Relaxed structures from a DFT study of P on In's site next to Si on In's site in InP (F-43m)

They can include metastable forms and reference structures, such as a clean host or a free molecule. Learned potentials proposed many of the starting structures, and made any amorphous part.

A periodic cell (In126P129Si, charge +3), relaxed in HSE06:
256
Lattice="-11.8044 11.8044 11.8044 11.8044 -11.8044 11.8044 11.8044 11.8044 -11.8044" pbc="T T T"
In 8.873 11.74 -8.867
P 10.328 10.333 -7.354
P 7.427 13.272 -7.425
In 11.799 5.93 -5.931
In 8.836 8.837 -5.881
In 14.736 8.865 -5.915
In 5.926 11.798 -5.922
P 7.365 4.419 -4.419
P 13.278 4.447 -4.446
P 10.33 7.374 -4.424
P 7.373 10.325 -4.421
P 13.28 10.326 -4.416
P 4.447 13.278 -4.446
P 4.432 19.173 -4.433
In 11.8 2.965 -2.964
In 14.771 5.891 -2.959
In 2.965 11.805 -2.963
In 5.903 14.758 -2.957
In 5.9 2.942 -2.938
In 8.847 5.896 -2.949
In 5.887 8.84 -2.949
In 11.809 8.841 -2.94
In 8.852 11.8 -2.941
P 7.391 1.482 -1.473
P 13.269 1.483 -1.48
P 4.378 4.382 -1.466
P 10.329 4.431 -1.476
P 16.267 4.393 -1.485
P 1.479 7.395 -1.476
P 7.358 7.359 -1.475
P 13.295 7.362 -1.474
P 4.429 10.331 -1.478
P 10.327 10.318 -1.473
P 1.484 13.271 -1.479
P 7.375 13.285 -1.476
P 4.418 16.236 -1.476
In 2.912 20.691 -0.082
In 5.939 0.001 -0.001
In 14.754 2.946 -0.012
In 8.862 2.964 0.012
In 5.881 5.886 0.01
In 11.808 5.899 0
In 0.005 5.952 0.006
In 8.844 8.84 -0.005
In 2.96 8.868 0.009
In 0.01 11.803 0.011
In 5.903 11.806 -0.004
In 11.803 11.802 -0.004
In 2.951 14.746 -0.003
In 5.872 17.734 -0.005
In 2.935 2.945 0.075
P 1.235 22.323 1.236
P 16.264 1.468 1.434
P 19.239 4.343 1.428
P 7.387 -1.478 1.476
P 13.275 -1.482 1.48
P 19.162 -1.478 1.48
P 4.447 1.476 1.47
P 10.333 1.481 1.479
P 7.382 4.446 1.491
P 13.287 4.421 1.47
P 1.477 4.462 1.477
P -1.477 7.395 1.48
P 4.438 7.391 1.487
P 10.327 7.376 1.475
P 1.498 10.338 1.499
P 7.377 10.327 1.47
P 13.283 10.323 1.471
P -1.48 13.271 1.484
P 4.43 13.277 1.479
P 1.472 16.224 1.473
P 4.362 19.241 1.456
In 14.768 -0.005 2.93
In 2.909 0.075 2.91
In 0.074 2.945 2.936
In 17.72 2.935 2.932
In 14.766 5.89 2.942
In 11.813 8.844 2.937
In 8.852 11.808 2.926
In 5.889 14.769 2.943
In 2.933 17.719 2.934
In -0.083 20.691 2.913
In 11.804 -2.966 2.965
In 17.681 -2.974 2.973
In 8.862 0.003 2.951
In 5.921 2.972 2.97
In 11.808 2.958 2.955
In 2.973 5.932 2.974
In 8.858 5.931 2.98
In 0.008 8.868 2.961
In 5.921 8.865 2.969
In -2.964 11.805 2.965
In 2.986 11.805 2.987
In -0.003 14.746 2.952
P 7.363 -4.414 4.415
P 4.359 -1.465 4.36
P 10.332 -1.475 4.424
P 16.228 -1.477 4.429
P 1.47 1.476 4.448
P 7.377 1.473 4.425
P 13.294 1.474 4.41
P -1.467 4.382 4.379
P 4.439 4.444 4.439
P 10.33 4.438 4.44
P 16.249 4.412 4.408
P 1.487 7.391 4.439
P 13.282 7.369 4.42
P -1.479 10.331 4.43
P 10.326 10.333 4.411
P -4.447 13.278 4.448
P 1.479 13.277 4.431
P 7.381 13.279 4.418
P -1.477 16.236 4.419
P 4.414 16.248 4.415
P -4.434 19.173 4.433
P 1.455 19.241 4.363
P 13.271 -4.453 4.451
P 7.4 7.43 4.484
P 4.491 10.341 4.492
In 5.884 -5.88 5.885
In 11.791 -5.929 5.933
In 17.692 -5.915 5.913
In 14.748 -2.96 5.909
In 8.844 -2.939 5.891
In -0.002 0.001 5.94
In 5.868 0.004 5.869
In 11.814 0.001 5.891
In -2.939 2.942 5.9
In 8.857 2.948 5.906
In 14.767 2.943 5.889
In 2.969 2.972 5.921
In 0.009 5.886 5.882
In 5.92 5.921 5.921
In 11.816 5.906 5.912
In 17.717 5.889 5.888
In -2.95 8.84 5.888
In 2.968 8.865 5.921
In -5.923 11.798 5.926
In -0.005 11.806 5.904
In 11.769 11.775 5.912
In 8.803 14.746 5.918
In -2.958 14.758 5.904
In 2.942 14.769 5.889
In 8.904 8.901 5.95
In 5.964 11.848 5.965
P 7.373 -7.353 7.374
P 16.208 -4.452 7.388
P 4.414 -4.414 7.364
P 10.329 -4.412 7.373
P 7.353 -1.469 7.354
P 13.284 -1.47 7.374
P -1.473 1.482 7.392
P 4.424 1.473 7.378
P 10.331 1.468 7.371
P -4.419 4.419 7.366
P 1.491 4.445 7.383
P 7.383 4.427 7.384
P 13.282 4.416 7.373
P -1.476 7.359 7.358
P 4.484 7.43 7.4
P 10.335 7.4 7.42
P -4.422 10.325 7.373
P 1.469 10.327 7.378
P -7.426 13.272 7.428
P -1.477 13.285 7.375
P 4.417 13.279 7.382
P 10.192 13.155 7.509
P 7.597 10.484 7.598
In 8.839 -5.859 8.839
In 5.891 -2.939 8.845
In 8.841 -0.001 8.842
In 11.809 2.932 8.848
In -2.949 5.896 8.848
In 14.756 5.892 8.836
In -5.882 8.837 8.837
In -0.006 8.84 8.844
In 11.84 8.88 8.837
In 5.918 14.746 8.804
In 11.707 -8.898 8.91
In 14.723 -5.924 8.866
In 11.803 -2.932 8.852
In 2.95 0.003 8.863
In 5.905 2.948 8.858
In 0.011 2.964 8.863
In 2.979 5.931 8.859
In 8.862 5.883 8.863
In 5.949 8.902 8.904
In -8.868 11.74 8.874
In -2.942 11.8 8.852
In 2.925 11.808 8.853
Si 8.898 11.886 8.899
P 7.508 13.155 10.193
P 10.328 -7.333 10.328
P 7.372 -4.412 10.329
P 4.424 -1.475 10.333
P 10.328 -1.464 10.328
P 1.478 1.481 10.333
P 7.37 1.468 10.331
P -1.476 4.431 10.33
P 4.439 4.438 10.33
P 10.327 4.405 10.328
P -4.425 7.374 10.33
P 1.474 7.376 10.328
P 7.42 7.4 10.336
P 13.246 7.378 10.32
P -7.354 10.333 10.329
P -1.474 10.318 10.328
P 4.41 10.333 10.326
P 10.354 10.597 10.355
P 13.102 -10.488 10.493
In 8.909 -8.898 11.707
In 5.933 -5.929 11.792
In 2.964 -2.966 11.805
In 8.851 -2.932 11.803
In 5.89 0.001 11.815
In 8.848 2.932 11.81
In -2.965 2.965 11.8
In 2.954 2.958 11.809
In 0 5.899 11.809
In 5.912 5.906 11.817
In 11.798 5.869 11.798
In -2.941 8.841 11.81
In 2.936 8.844 11.814
In 8.837 8.879 11.841
In -0.005 11.802 11.804
In 5.912 11.775 11.769
P 11.75 11.854 11.751
P 10.492 -10.488 13.103
P 10.319 7.378 13.246
P 4.451 -4.453 13.272
P 7.373 -1.47 13.285
P -1.481 1.483 13.27
P 4.409 1.474 13.295
P -4.447 4.447 13.279
P 1.469 4.421 13.288
P 7.372 4.416 13.283
P -1.475 7.362 13.296
P 4.42 7.369 13.283
In 8.865 -5.924 14.724
In 5.909 -2.96 14.749
In -5.916 8.865 14.736
In 2.929 -0.005 14.769
In -0.012 2.946 14.755
In 5.888 2.943 14.768
In -2.959 5.891 14.772
In 2.941 5.89 14.767
In 8.835 5.892 14.757
P 7.387 -4.452 16.208
P 4.428 -1.477 16.228
P 4.407 4.412 16.25
P 1.434 1.468 16.265
P -1.486 4.393 16.267
In 2.972 -2.974 17.681
In 2.931 2.935 17.721
P 1.479 -1.478 19.163
P 1.427 4.343 19.24

A periodic cell (In126P129Si, charge +2, net moment 1 μB), relaxed in HSE06:
256
Lattice="-11.8044 11.8044 11.8044 11.8044 -11.8044 11.8044 11.8044 11.8044 -11.8044" pbc="T T T"
In 11.802 11.795 -11.792
In 8.818 11.747 -8.801
P 13.292 7.373 -7.372
P 10.354 10.319 -7.383
In 8.801 8.901 -5.965
In 11.798 5.913 -5.908
In 17.708 5.881 -5.88
P 7.359 4.487 -4.488
P 10.267 7.396 -4.488
P 7.312 10.347 -4.49
P 13.272 4.432 -4.43
P 19.169 4.392 -4.388
P 16.231 7.358 -4.408
In 5.897 2.984 -2.984
In 11.791 2.964 -2.961
In 8.835 5.92 -2.97
In 5.89 8.865 -2.962
In 11.771 8.857 -2.984
In 8.828 11.806 -2.983
In 17.696 2.908 -2.899
In 14.75 5.881 -2.93
In 2.947 11.807 -2.934
In 5.91 14.765 -2.945
P 7.371 1.496 -1.498
P 4.42 4.448 -1.499
P 10.313 4.441 -1.493
P 7.365 7.39 -1.49
P 13.258 7.384 -1.498
P 4.425 10.329 -1.474
P 10.307 10.334 -1.499
P 1.475 13.28 -1.468
P 7.382 13.281 -1.48
P 4.428 16.232 -1.476
P 19.119 1.399 -1.356
P 16.217 4.386 -1.428
In 5.898 0.015 -0.012
In 11.829 0.044 0.036
In 14.711 2.926 0.036
In 20.636 2.93 0.026
In 2.947 2.961 -0.013
In 8.836 2.967 -0.017
In 5.895 5.91 -0.007
In 11.787 5.918 -0.017
In 17.696 5.899 0.01
In 2.949 8.848 0.002
In 8.845 8.86 -0.007
In 14.74 8.856 -0.012
In 0.005 11.793 0.003
In 5.907 11.806 0.002
In 11.794 11.808 -0.013
In 2.962 14.75 0.003
In 0.037 17.678 -0.026
In 17.612 -0.094 0.118
P 7.366 -1.47 1.471
P 22.081 1.417 1.494
P 4.423 1.485 1.467
P 10.307 1.484 1.474
P 1.455 4.406 1.477
P 7.371 4.433 1.471
P 13.271 4.447 1.474
P 19.139 4.392 1.491
P 4.42 7.372 1.478
P 10.322 7.383 1.471
P 1.475 10.32 1.479
P 7.382 10.334 1.478
P 13.269 10.332 1.467
P -1.468 13.268 1.481
P 4.435 13.28 1.479
P 1.487 16.222 1.481
P -1.427 19.162 1.463
P 13.41 -1.31 1.64
P 16.065 1.344 1.64
In 8.829 0.004 2.948
In 11.81 2.945 2.913
In 5.894 2.957 2.947
In 2.938 5.892 2.948
In 8.862 5.892 2.946
In 14.751 5.925 2.948
In -0.007 8.841 2.95
In 5.906 8.849 2.948
In 11.798 8.86 2.947
In 2.95 11.804 2.95
In 8.863 11.817 2.948
In 0.035 20.649 2.946
In 5.899 -2.951 2.958
In 11.823 -2.909 2.986
In 2.959 0.006 2.954
Si 14.714 0.04 2.982
In -0.025 2.924 2.956
In 17.664 2.931 2.986
In -2.947 11.792 2.954
In -0.002 14.756 2.95
In 5.914 14.762 2.95
In 2.963 17.702 2.954
P 16.051 -1.296 4.261
P 13.381 1.373 4.293
P 7.371 -4.437 4.436
P 13.279 -4.419 4.427
P 4.426 -1.475 4.436
P 10.309 -1.47 4.428
P 1.48 1.483 4.433
P 7.366 1.478 4.425
P 19.174 1.475 4.427
P -1.474 4.428 4.431
P 4.421 4.428 4.427
P 10.351 4.404 4.42
P 16.224 4.445 4.428
P -4.417 7.383 4.436
P 1.473 7.373 4.427
P 7.384 7.37 4.425
P 13.277 7.389 4.425
P -1.471 10.322 4.431
P 4.428 10.326 4.424
P 10.326 10.334 4.427
P -4.423 13.267 4.432
P 1.473 13.281 4.43
P 7.381 13.282 4.427
P -1.49 16.245 4.425
P 4.433 16.226 4.431
In 2.961 -2.958 5.916
In 8.841 -2.963 5.91
In 14.711 -2.884 5.853
In 0.015 0.011 5.912
In 5.896 0.006 5.911
In 11.825 -0.024 5.868
In 17.638 0.043 5.853
In 8.854 2.943 5.89
In 14.778 2.929 5.868
In -2.942 2.96 5.91
In 2.949 2.969 5.919
In -5.891 5.914 5.91
In 0.006 5.907 5.916
In 5.901 5.9 5.896
In 11.812 5.901 5.89
In -2.931 8.851 5.924
In 2.95 8.853 5.895
In 8.854 8.853 5.896
In -5.896 11.794 5.916
In -0.003 11.805 5.903
In 5.901 11.805 5.895
In 11.786 11.806 5.919
In 8.847 14.749 5.916
In -2.963 14.761 5.896
In 2.95 14.758 5.903
P 16.212 -4.362 7.314
P 10.359 1.469 7.339
P 13.285 4.396 7.339
P 13.275 -7.381 7.379
P 10.322 -4.436 7.383
P 1.477 -1.477 7.379
P 7.373 -1.48 7.377
P 13.272 -1.462 7.387
P -1.473 1.48 7.379
P 4.423 1.488 7.39
P 16.216 1.482 7.387
P -4.418 4.432 7.383
P 7.378 4.418 7.367
P 1.486 4.454 7.412
P -7.375 7.382 7.377
P -1.441 7.39 7.416
P 4.423 7.378 7.377
P 10.337 7.376 7.367
P -4.408 10.328 7.396
P 1.477 10.326 7.382
P 7.377 10.331 7.377
P 13.267 10.332 7.39
P -7.377 13.278 7.379
P -1.482 13.287 7.375
P 4.429 13.277 7.382
P 10.301 13.269 7.412
In 14.753 -5.877 8.821
In 8.872 -0.009 8.827
In 11.818 2.937 8.838
In 8.878 5.876 8.821
In 14.764 5.883 8.827
In 5.91 8.845 8.832
In 2.943 11.811 8.84
In 11.793 -8.858 8.864
In 8.845 -5.918 8.865
In 5.901 -2.958 8.859
In 11.794 -2.96 8.859
In 2.95 0.004 8.86
In 0.004 2.962 8.864
In 5.906 2.96 8.864
In -2.936 5.91 8.865
In 2.961 5.938 8.896
In 11.794 8.848 8.864
In -5.896 8.854 8.859
In 0.043 8.863 8.905
In -8.858 11.805 8.86
In -2.931 11.809 8.874
In 8.817 11.793 8.896
P 13.269 -10.333 10.336
P 10.308 -7.401 10.348
P 7.371 -4.438 10.336
P 13.278 -4.432 10.325
P 4.424 -1.479 10.326
P 10.327 -1.478 10.329
P 1.479 1.486 10.336
P 7.387 1.462 10.309
P -1.454 4.447 10.348
P 10.343 4.412 10.314
P -4.416 7.383 10.336
P 7.394 7.36 10.291
P 13.293 7.367 10.309
P -7.376 10.33 10.326
P 4.43 10.325 10.319
P 1.471 13.283 10.321
P 4.437 4.452 10.363
P 1.551 7.44 10.448
P -1.436 10.342 10.376
P 10.302 10.318 10.363
In 11.796 -5.914 11.805
In 8.85 -2.958 11.806
In 5.91 -0.011 11.796
In 8.88 2.913 11.778
In -2.94 2.958 11.805
In 2.959 2.953 11.817
In -5.896 5.905 11.806
In 0.02 5.923 11.83
In 5.987 5.885 11.796
In -8.844 8.845 11.796
In 8.87 8.767 11.796
In -2.949 8.863 11.815
In 3.044 8.947 11.923
P 4.421 -4.416 13.276
P 10.316 -4.444 13.281
P 7.378 -1.48 13.281
P -1.456 1.495 13.281
P 4.427 1.461 13.276
P -4.411 4.439 13.281
P 7.397 4.378 13.267
P 1.533 4.478 13.299
P -7.374 7.376 13.281
P -1.442 7.42 13.296
P -10.315 10.328 13.276
P 4.668 7.486 13.409
P 7.269 10.087 13.409
In 8.883 5.871 14.677
P 5.979 8.775 14.7
In 8.835 -5.918 14.761
In 5.902 -2.949 14.763
In 2.944 -0.009 14.759
In 5.91 2.915 14.75
In 0.026 2.975 14.761
In -2.936 5.92 14.761
In 3.008 5.937 14.808
P 7.281 7.473 15.996
P 4.425 -1.476 16.24
P 1.468 1.47 16.237
P -1.478 4.424 16.236
P 4.436 4.401 16.226
In 5.853 5.953 17.643
In 2.944 -2.945 17.716
In 2.939 2.936 17.716
In -0.01 5.892 17.714

A periodic cell (In126P129Si, charge +1), relaxed in HSE06:
256
Lattice="-11.8044 11.8044 11.8044 11.8044 -11.8044 11.8044 11.8044 11.8044 -11.8044" pbc="T T T"
In 11.8 11.799 -11.789
P 10.355 10.31 -7.383
In 8.794 8.866 -5.988
In 11.809 5.903 -5.904
In 17.71 5.874 -5.875
In 8.849 14.75 -5.91
P 10.276 7.39 -4.49
P 7.288 10.351 -4.548
P 13.281 4.425 -4.423
P 19.166 4.382 -4.379
P 16.231 7.356 -4.408
In 11.795 2.96 -2.954
In 8.836 5.918 -2.976
In 5.887 8.867 -3.005
In 11.77 8.857 -2.99
In 8.804 11.791 -3.023
In 5.906 14.77 -2.951
In 17.7 2.895 -2.875
In 14.755 5.879 -2.925
P 13.274 1.481 -1.473
P 10.312 4.443 -1.495
P 4.415 4.459 -1.519
P 7.357 7.397 -1.51
P 13.259 7.389 -1.502
P 4.427 10.328 -1.495
P 10.295 10.339 -1.519
P 1.474 13.281 -1.469
P 7.383 13.277 -1.496
P 4.431 16.238 -1.475
P 16.216 4.386 -1.421
P 19.106 1.381 -1.322
In 5.898 0.015 -0.01
In 20.634 2.923 0.032
In 2.949 2.971 -0.024
In 8.827 2.972 -0.022
In 5.89 5.917 -0.024
In 11.783 5.927 -0.022
In 17.698 5.897 0.014
In 2.952 8.848 -0.016
In 8.837 8.864 -0.024
In 14.739 8.856 -0.01
In 0.009 11.786 -0.003
In 5.906 11.802 -0.016
In 11.783 11.805 -0.024
In 2.968 14.746 -0.003
In 0.053 17.673 -0.033
In 11.828 0.044 0.052
In 14.71 2.927 0.052
In 17.61 -0.127 0.193
P 7.366 -1.471 1.473
P 22.077 1.41 1.504
P 4.421 1.492 1.462
P 10.292 1.498 1.469
P 1.456 4.408 1.475
P 7.361 4.443 1.463
P 19.139 4.392 1.496
P 13.257 4.462 1.469
P 4.418 7.375 1.47
P 10.311 7.393 1.463
P 1.482 10.314 1.473
P 7.379 10.336 1.47
P 13.263 10.334 1.462
P -1.458 13.256 1.479
P 4.441 13.273 1.473
P 1.498 16.212 1.479
P -1.406 19.143 1.453
P 13.398 -1.278 1.663
P 16.033 1.356 1.663
In 8.831 0.008 2.948
In 5.891 2.964 2.944
In 11.756 2.999 2.91
In 2.938 5.895 2.945
In 8.837 5.918 2.94
In 14.747 5.924 2.948
In -0.001 8.839 2.948
In 5.901 8.854 2.943
In 11.791 8.863 2.944
In 2.964 11.79 2.945
In 8.859 11.817 2.945
In 0.035 14.719 2.949
In 5.915 14.756 2.948
In -2.841 17.595 2.866
In 0.032 20.642 2.944
In 5.9 -2.953 2.96
In 11.831 -2.901 2.985
In 20.603 -0.086 2.996
In 2.958 0.01 2.952
In -0.027 2.923 2.954
In 17.656 2.924 2.985
In -2.941 11.789 2.956
In 2.966 17.695 2.956
Si 14.642 0.113 3.054
P 15.968 -1.213 4.207
P 13.288 1.467 4.298
P 13.295 -4.405 4.425
P 4.425 -1.475 4.433
P 10.307 -1.466 4.43
P 1.481 1.485 4.433
P 7.361 1.482 4.422
P 19.159 1.46 4.425
P -1.474 4.426 4.434
P 4.419 4.433 4.429
P 10.311 4.444 4.425
P 16.22 4.447 4.43
P -4.411 7.384 4.437
P 1.475 7.373 4.431
P 7.37 7.385 4.431
P 13.273 7.393 4.422
P -1.463 10.318 4.435
P 4.433 10.322 4.431
P 10.321 10.336 4.429
P -4.419 13.263 4.432
P 1.499 13.256 4.439
P 7.381 13.279 4.431
P -1.433 16.187 4.435
P 4.436 16.218 4.435
P 1.492 19.173 4.432
In 14.719 -2.79 5.8
In 17.545 0.036 5.8
In 2.961 -2.96 5.914
In 8.843 -2.964 5.906
In 0.01 0.006 5.904
In 5.895 0.005 5.908
In 11.815 -0.002 5.871
In 14.757 2.939 5.871
In 2.947 2.973 5.922
In 8.842 2.952 5.891
In -5.89 5.911 5.906
In 0.006 5.905 5.92
In 5.894 5.907 5.905
In 11.803 5.913 5.891
In -2.924 8.848 5.929
In 2.952 8.852 5.905
In 8.848 8.86 5.905
In -5.895 11.793 5.914
In 0.007 11.795 5.913
In 5.903 11.803 5.905
In 11.782 11.808 5.922
In -2.953 14.75 5.9
In 2.959 14.748 5.913
In 8.849 14.749 5.92
P 16.208 -4.338 7.257
P 10.343 1.479 7.343
P 13.275 4.412 7.343
P -4.44 16.283 7.314
P 10.322 -4.44 7.378
P 1.477 -1.476 7.376
P 7.371 -1.483 7.373
P 13.251 -1.453 7.39
P -1.476 1.479 7.371
P 4.421 1.484 7.387
P 16.208 1.504 7.39
P -4.414 4.432 7.379
P 7.371 4.421 7.371
P 1.488 4.458 7.42
P -7.371 7.384 7.373
P -1.432 7.393 7.426
P 4.422 7.381 7.394
P 10.333 7.383 7.371
P -4.406 10.328 7.396
P 1.485 10.322 7.399
P 7.374 10.332 7.394
P 13.27 10.333 7.387
P -1.475 13.277 7.382
P 4.432 13.269 7.399
P 10.296 13.267 7.42
In 14.768 -5.854 8.781
In 8.868 -0.012 8.825
In 11.815 2.939 8.837
In 8.878 5.876 8.824
In 14.767 5.887 8.825
In -5.906 14.789 8.814
In 11.796 -8.854 8.86
In 8.848 -5.92 8.863
In 5.901 -2.96 8.859
In 11.789 -2.955 8.854
In 2.948 0.003 8.859
In 14.745 0.009 8.856
In -0.001 2.959 8.86
In 5.902 2.956 8.863
In -2.934 5.907 8.863
In 2.96 5.943 8.917
In 5.91 8.845 8.858
In -5.895 8.853 8.859
In 0.055 8.859 8.929
In 11.799 8.852 8.863
In -8.857 11.806 8.859
In -2.929 11.804 8.879
In 2.95 11.804 8.869
In 8.812 11.795 8.917
P 13.269 -10.331 10.335
P 10.307 -7.404 10.35
P 7.372 -4.44 10.336
P 13.282 -4.433 10.308
P 4.424 -1.479 10.326
P 10.321 -1.481 10.329
P 1.476 1.485 10.335
P 7.385 1.454 10.305
P -1.45 4.448 10.35
P 10.345 4.409 10.315
P -4.414 7.382 10.336
P 7.403 7.352 10.297
P 13.301 7.37 10.305
P -7.375 10.331 10.326
P -4.439 13.3 10.302
P 4.44 4.44 10.362
P -1.436 10.343 10.384
P 4.434 10.321 10.354
P 10.314 10.314 10.362
P 1.569 7.452 10.483
In 11.803 -5.912 11.795
In 8.849 -2.96 11.807
In 5.908 -0.011 11.799
In 8.886 2.898 11.772
In -2.942 2.952 11.795
In 2.956 2.954 11.82
In -5.895 5.906 11.807
In 0.027 5.924 11.837
In 5.989 5.875 11.802
In -8.843 8.846 11.799
In 8.88 8.766 11.802
In -2.947 8.861 11.818
In 3.077 8.949 11.998
P 4.421 -4.415 13.277
P 10.321 -4.445 13.278
P 7.379 -1.481 13.284
P -1.458 1.494 13.279
P 4.426 1.46 13.278
P -4.41 4.433 13.278
P 7.416 4.357 13.257
P 1.54 4.482 13.309
P -7.374 7.375 13.284
P -1.442 7.42 13.3
P -10.314 10.328 13.278
P 4.726 7.453 13.42
P 7.301 10.029 13.42
In 5.917 2.918 14.748
In 8.838 -5.92 14.759
In 5.903 -2.95 14.765
In 2.94 -0.008 14.756
In 0.027 2.977 14.758
In -2.934 5.916 14.759
In 3.036 5.956 14.801
P 6.068 8.687 14.777
P 7.409 7.345 15.972
P 4.425 -1.475 16.237
P 1.465 1.47 16.237
P -1.476 4.424 16.238
P 4.444 4.4 16.226
P -4.434 7.361 16.241
In 5.889 5.961 17.62
In 2.945 -2.945 17.712
In 2.944 2.94 17.708
In 0.004 5.905 17.699
P 4.426 1.473 19.18
P 1.471 4.426 19.175
